DFT results

Q: What does optB86b-vdW on r²SCAN geometries give for vacancy-mediated migration of Co in AlSc in Pm-3m (substitutional on the Sc site, paired with V_Sc) (remark: the same calculation in r2SCAN missed its lab check; the whole cell distorts, so it may depend on the cell's size; may not be converged with the cell's size)?
A: The activation energy of diffusion at a fixed vacancy concentration is 1.25 eV.

Task: estimate the DFT-r2SCAN result for an In atom (neighbours O at 2.07, 2.15, 2.18, 2.22, 2.23 and 2.33 Å; nearest metal Zn at 2.99 Å; 4.77 Å from the defect) at an O vacancy holding one H (charge 0; as H on metal; the missing O was bonded to 2 In and 2 Zn; nearest metals In at 2.0 Å, Zn at 2.1 Å, In at 2.2 Å, Zn at 2.2 Å and Zn at 3.5 Å) in amorphous In-Ga-Zn-O (In:Ga:Zn = 1:1:2) (remark: a learned potential made the glass; this form is never the stable one in HSE06).
Answer: net s spin on the atom (in its PAW sphere) 0.002 electrons, net p spin on the atom (in its PAW sphere) 0.000 electrons and net d spin on the atom (in its PAW sphere) 0.000 electrons

Task: estimate the r²SCAN with a full core hole result for an O atom (of a hydroxyl; neighbours Ga at 1.83 Å (which has 4 O), Ga at 2.07 Å (5 O); H at 0.983 Å; 0.98 Å from the defect) at interstitial H (charge +1; as a hydroxyl; nearest metals Ga at 2.3 Å, Ga at 2.6 Å, Ga at 2.6 Å, Ga at 2.7 Å and Ga at 2.9 Å) in amorphous oxide of In and Ga in the atomic ratio 1:5 (smeared by 1 eV, energy axis anchored to the peak position measured for ZnO) (remark: such values missed their lab check; a learned potential made the glass).
Answer: onset of the O K-edge absorption (where the cross-section reaches 0.25 Mb) 533.82 eV, centroid of the O K-edge absorption (over 528 to 548 eV) 539.78 eV, peak energy of the O K-edge absorption (1st of 3 peaks) 535.9 eV, peak energy of the O K-edge absorption (2nd of 3 peaks) 539.7 eV and peak energy of the O K-edge absorption (3rd of 3 peaks) 547.2 eV

Task: estimate the PBEsol (partly with r²SCAN force constants) + T-matrix and Boltzmann transport result for a substitutional Cr impurity at the B site in zinc-blende BP (charge state -1, free-carrier scattering neglected, defect concentration 1 × 10²⁰ cm⁻³) (remark: the same calculation in r2SCAN missed its lab check on dopants that give free carriers; from a small supercell, whose images affect the defect strongly).
Answer: lattice thermal conductivity at 300 K (with only the defect's mass change) 219 W/(m K) and lattice thermal conductivity at 300 K (with only the defect's force-constant change) 229 W/(m K)

Q: What does PW6B95-D3(BJ)//ωB97X-D3(BJ) give for gas-phase ligand exchange between PtCl2(CO)2 and In(CH3)3 to form Pt(CH3)Cl(CO)2 and In(CH3)2Cl (remark: not checked against measurements)?
A: The reaction enthalpy at 298 K is -98.9 kJ/mol.

Task: estimate the HSE06-D3(BJ)//r²SCAN+rVV10 result for the ligand transfer F* + AlCl(CH3)2 → Cl* + AlF(CH3)2, which hands Cl to a top Hf atom (originally bonded to 6 F) on (100) surface of HfF4 (surface area of 1.52 nm² per cell) (remark: not checked against measurements).
Answer: energy of the most strongly bound state found (relative to the separated reactants) -1.91 eV and reaction energy (from the most strongly bound state found to the separated products) 1.91 eV

Task: estimate the DFT-HSE06 result for an oxygen divacancy (Va_O–Va_O) in ZrHfO4 in Pc (first O site with 2 Hf and 2 Zr neighbours (average 2.19 Å), second O site with 2 Hf and 2 Zr neighbours (average 2.19 Å), total moment 1 μB in the -1 charge state and 0 μB in the -2 state, -2 state in a metastable structure) (remark: one charge is never the lowest (negative U); such values missed their lab check).
Answer: relaxation energy (charge -1, from the geometry of charge -2) 0.68 eV, Huang Rhys factor (charge -1, from the geometry of charge -2) 20, effective phonon energy (charge -1, along the -1/-2 configuration coordinate) 24 meV, relaxation energy (charge -2, from the geometry of charge -1) 0.63 eV, Huang Rhys factor (charge -2, from the geometry of charge -1) 17 and effective phonon energy (charge -2, along the -1/-2 configuration coordinate) 25 meV

Q: What does r²SCAN+rVV10 give for the reaction Ga(CH3)3(g) → Ga(CH3)2* + CH3* (dissociative adsorption; Ga(CH3)2 goes to the N atom and CH3 to the Ga atom) at two bonded surface atoms (bare Ga and bare N) on clean (10-10)-oriented GaN with a lone scandium atom in the closest of the like top-layer sites not bonded to the reaction site (A = 1.32 nm² per surface cell)?
A: The Ga-N distance at the transition state (a bond that the reaction forms) is 2.01 Å, the C-Ga distance at the transition state (a bond that the reaction forms) is 2.68 Å, the Ga-C distance at the transition state (a bond that the reaction breaks) is 2.20 Å and the lower bound on the transition state's imaginary frequency is 80 cm-1.

Q: What does harmonic transition-state theory on rev-vdW-DF2 give for the reaction ZrCp2Cl* → ZrCpCl* + (Cp)* on Al-terminated D023-ZrAl3(110) (remark: this method missed its lab check on barriers; the barrier may be far too high, as the path may not begin at the reactant's lowest pose)?
A: The log10 of the forward rate constant in s⁻¹ (200 °C) is 5.6, the log10 of the forward rate constant in s⁻¹ (300 °C) is 6.9, the log10 of the forward rate constant in s⁻¹ (400 °C) is 7.9 and the log10 of the backward rate constant in s⁻¹ (300 °C, per site at unit coverages) is 3.9.

Task: estimate the r²SCAN+rVV10//rev-vdW-DF2 result for solid Pb(C9H16NS2)2 (C9H16NS2 has SMILES CCN(C(=S)[S-])C1CCCCC1) (molecular crystal, space group P-1, 2 formula units per primitive cell) (remark: the same calculation in rev-vdW-DF2 missed its lab check on differences between like compounds).
Answer: static sublimation energy (no vibrations) 202.1 kJ/mol and sublimation enthalpy at 298 K 199.8 kJ/mol

Q: What does r²SCAN on HSE06 geometries give for a substitutional Pt impurity at the Zr site in monoclinic ZrO2 in P21/c (charge +2, spin 1, about C1 symmetry, nucleus: O with 1 Pt at 1.93 Å and 2 Zr at 2.12 to 2.20 Å, 2.66 Å from the atom with the most spin) (remark: a lower, rearranged state exists)?
A: The quadrupole coupling eQVzz/h of ¹⁷O is -7.37 MHz and the net spin on the atom (in its Voronoi cell) is 0.127 electrons.

Q: What does rev-vdW-DF2 with HSE06 band edges give for a substitutional Br impurity at the F site in CaF2 in Fm-3m (chemical potentials referenced to the elemental phases) (remark: not checked against measurements)?
A: The formation energy with Fermi level in mid gap is 5.22 eV and the most stable charge with Fermi level in mid gap is 0.00 e.

Q: What does DFT-r2SCAN give for an O atom (bonded to 4 Zn; 3.10 Å from the defect) at interstitial H (charge +1; as a hydroxyl; nearest metals Zn at 2.4 Å, Ga at 2.5 Å, Zn at 2.6 Å, Ga at 2.6 Å and Zn at 2.8 Å) in amorphous oxide of Ga and Zn in the atomic ratio 1:5 (remark: such values missed their lab check; a learned potential made the glass)?
A: The quadrupole coupling C_Q of ¹⁷O is -2.09 MHz and the field-gradient asymmetry η is 0.66.

Q: What does DFT-HSE06 give for a substitutional Mn impurity at the La site in hexagonal La2O3 in P-3m1 (charge 0, spin 2, about C1 symmetry, nucleus: La with 7 O at 2.36 to 2.75 Å, 4.03 Å from the atom with the most spin, mean of 2 alike) (remark: hardly checked against measurements for such a metal; the isotropic part lacks core polarization)?
A: The isotropic ¹³⁹La hyperfine coupling a is 2.47 MHz and the axial ¹³⁹La hyperfine coupling b (A∥ = a + 2b) is 0.42 MHz.

Q: What does DFT-r2SCAN give for Au at the Σ5 (210)/[001] symmetric tilt GB in body-centred cubic Mo (most compressed Mo substitutional site, solute coverage 1/0.89 nm⁻²) (remark: this method missed its lab check)?
A: The segregation energy from a substitutional site in bulk Mo (negative if bound) is -0.70 eV.

Q: What does r²SCAN on r²SCAN+rVV10 geometries give for one H2 molecule in Si-rich a-SiN:H with 13 at.% H (Si52N56H16 model) (deepest energy well in a single cell, centered 2.48 Å from the closest atom of the undisturbed matrix, with a closest H–H contact of 2.20 Å) (remark: not checked against measurements; the glass is a bond-switching model)?
A: The solution energy (from the free gas, negative if bound) is -0.02 eV.